DFT results

HSE06 run on Cd2SrGe2 (space group I4/mmm, no. 139), point defect Sb_Ge, 1 in every 10 substituted finished: energy of substitution = 0.0 eV
r2SCAN run on Pb3CoZr5 (space group P63/mcm, no. 193), point defect Cu_Co, 1 in every 4 substituted finished: energy of substitution = -0.1 eV
PBEsol run on rock-salt TaC, point defect Mg_Ta, 1 in every 16 substituted (remark: doubtful) finished: energy of substitution = 2.0 eV
PBEsol run on Zn4Cu3Au (space group P4/mmm, no. 123), point defect Sn_Zn, 1 in every 16 substituted finished: energy of substitution = 0.8 eV